First-principles data

triclinic C6H5BrN2 in #2, at 1 GPa
functional: rVV10
remark: doubtful
hole eff. mass (directional harmonic avg.): 2.869 mₑ

LaAlF6 in Fm-3m, -2% uniaxial strain along [110]
functional: DFT-r2SCAN
remark: doubtful
hole eff. mass (directional harmonic avg.): 5.783 mₑ

In2PbMnCl6 in R-3
functional: DFT-r2SCAN
hole eff. mass (directional harmonic avg.): 0.671 mₑ
maximum spin magnetic moment on a single atom: 4.506 μB

triclinic AuGaBrI3 in #1
functional: r2SCAN+D3(BJ)
remark: doubtful: this method may have relaxed the cell to another structure than the given one
hole eff. mass (directional harmonic avg.): 1.052 mₑ

monoclinic Al3GaGe4Se4 in #12
functional: HLE16
hole eff. mass (directional harmonic avg.): 0.224 mₑ

Ca2AuO2Cl in R-3m
functional: MS0
remark: doubtful
hole eff. mass (directional harmonic avg.): 7.697 mₑ

tetragonal Ba4SbTe2I in #139
functional: DFT-PBEsol
hole eff. mass (directional harmonic avg.): 0.321 mₑ
modulus of rigidity (Hill average): 16.00 GPa
Hill Young's modulus EH: 40.42 GPa
second-order elastic constant C11: 74.63 GPa
second-order elastic constant C12: 7.20 GPa

Na4ZnBi2 in R-3m
functional: DFT-r2SCAN
hole eff. mass (directional harmonic avg.): 0.480 mₑ

PbHg3S2Se2 in Fmm2
functional: DFT-PBEsol
hole eff. mass (directional harmonic avg.): 1.022 mₑ
modulus of rigidity (Hill average): 5.46 GPa
Hill Young's modulus EH: 15.76 GPa
Poisson's ratio (Voigt–Reuss–Hill average): 0.444
longitudinal acoustic velocity (polycrystalline average): 2.715 km/s

orthorhombic Pb2TiSnO6 in #25
functional: DFT-PBEsol
hole eff. mass (directional harmonic avg.): 0.561 mₑ

C9H3Cl2NO2S in C2/c
functional: rVV10
remark: doubtful
hole eff. mass (directional harmonic avg.): 5.604 mₑ

monoclinic Ta2NbPO10 in #8, in the unit cell of Ta2NbVO10
functional: DFT-PBEsol
hole eff. mass (directional harmonic avg.): 1.817 mₑ